Computed values

- orthorhombic KNbO3, calcium at the potassium position (Ca_K), 1/6 substitution: PBEsol ΔE_sub -1.97 eV
- Cd3S2Se4Zn3 (Pm), chlorine at the sulfur position (Cl_S) (next to 2 Cd and 2 Zn), 1/4 substitution: LDA (remark: doubtful: it includes the strain energy of another functional's geometry) ΔE_sub 0.85 eV
- In2S3 (R-3c), As substituting for In, 1 in 12: HSE06 (remark: doubtful: it includes the strain energy of another functional's geometry) ΔE_sub 2.05 eV
- SSe (P2_12_12_1), nitrogen at the sulfur position (N_S) (site 2 of 2), 1/16 substitution: r2SCAN+D3(BJ) ΔE_sub 2.50 eV
- Mg3Si2 (P4/mbm), Al substituting for Si, 1 in 16: r²SCAN ΔE_sub 0.42 eV
- scandium telluride (Sc7Te) (Cmcm), sulfur at the tellurium position (S_Te), 1/4 substitution: PET-OMat-S (machine-learned potential) ΔE_sub -0.82 eV
- C15 TaV2 (Fd-3m), indium at the vanadium position (In_V), 1/16 substitution: LDA (remark: doubtful: it includes the strain energy of another functional's geometry) ΔE_sub 0.61 eV
- indium aluminum arsenide (In4Al3As7) (Imm2), sulfur at the arsenic position (S_As) (next to 3 Al and 1 In), 1/14 substitution: r²SCAN ΔE_sub 0.34 eV
- Hf2Sn2S5Se3 (P3m1), Al substituting for Sn (next to 3 S and 3 Se), 1 in 6: MACE-MPA-0+D3(BJ) (machine-learned potential) ΔE_sub -0.79 eV
- In6P5As (Pmm2), Ru substituting for In (site 4 of 4), 1 in 12: r2SCAN+D3(BJ)-ATM (remark: doubtful: it includes the strain energy of another functional's geometry) ΔE_sub 1.78 eV
- ordered Cd0.625Hg0.375Se0.75Te0.25 (P1), bismuth at the tellurium position (Bi_Te) (next to 2 Cd and 2 Hg), 1/4 substitution: HSE06 (remark: doubtful) ΔE_sub 1.93 eV
- lanthanum ruthenium nickel silicide (La2RuNi3Si4) (P-4m2), iron at the ruthenium position (Fe_Ru), 1/4 substitution: MACE-MPA-0 (machine-learned potential) ΔE_sub 0.77 eV
- strontium magnesium hydride (SrMg2H6) (P-31m), gold at the magnesium position (Au_Mg), 1/6 substitution: HSE06 ΔE_sub 2.42 eV
- ordered In0.25Al0.75N (P2_1), carbon at the nitrogen position (C_N) (site 1 of 4), 1/16 substitution: PET-OMat-S (machine-learned potential) ΔE_sub 4.10 eV
- uranium chromium carbide (UCrC2) (Pnma), boron at the carbon position (B_C) (6-fold site), 1/16 substitution: SOGGA (remark: doubtful: it includes the strain energy of another functional's geometry) ΔE_sub 0.79 eV
- molybdenum nitride (MoN) (P31c), arsenic at the molybdenum position (As_Mo) (site 1 of 2), 1/24 substitution: LDA (remark: doubtful: it includes the strain energy of another functional's geometry) ΔE_sub 4.66 eV
- titanium iridium oxide (Ti3IrO) (I4/mcm), iron at the iridium position (Fe_Ir), 1/8 substitution: PBEsol ΔE_sub 1.47 eV
- Cs2PbZn2S4 (C2/m), Sb substituting for S (3-fold site), 1 in 12: r2SCAN+rVV10 (remark: doubtful: it includes the strain energy of another functional's geometry) ΔE_sub 2.81 eV
- CN3Nb3Zr (P3m1), oxygen at the nitrogen position (O_N) (site 1 of 3), 1/12 substitution: HSE06 ΔE_sub -1.29 eV
- alpha-CdP2, scandium at the cadmium position (Sc_Cd), 1/16 substitution: PBEsol ΔE_sub -0.52 eV
- AsSbTe3 (Pnma), iodine at the tellurium position (I_Te) (next to 1 As and 2 Sb), 1/24 substitution: r2SCAN+D3(BJ) (remark: doubtful) ΔE_sub -0.01 eV
- rubidium niobium chloride (RbNbCl6) (R-3m), selenium at the chlorine position (Se_Cl), 1/24 substitution: PBEsol ΔE_sub 2.48 eV
- Nb6PtAl intermetallic (Pm-3), silicon at the aluminum position (Si_Al), 1/4 substitution: r2SCAN+SOC ΔE_sub -0.49 eV
- lanthanum scandium nickel sulfide (LaScNiS3) (P2_1/m), phosphorus at the sulfur position (P_S) (4-fold site), 1/12 substitution: PET-OMat-S (machine-learned potential) ΔE_sub 0.83 eV